First-principles data

With r²SCAN, we obtain for tetragonal W₆Al₄Ge₃Si₄ (I4/mmm) a formation enthalpy of -0.10 eV atom⁻¹.
With r²SCAN, we obtain for orthorhombic Ti₄CuAu₃ (Pmma) a formation enthalpy of -0.38 eV atom⁻¹.
With r²SCAN, we obtain for tetragonal ordered FeGe₀.₅Si₀.₅ (P4/mmm) a formation enthalpy of 0.05 eV atom⁻¹.
Calculations on cubic Li₂Au₃ (P4₁32) with r²SCAN yield a formation enthalpy of -0.38 eV atom⁻¹.